[PBEsol] Ta₂W₂Mo (space group No. 8): density of states within about 0.2 eV of the Fermi level = 0.504 states/eV per atom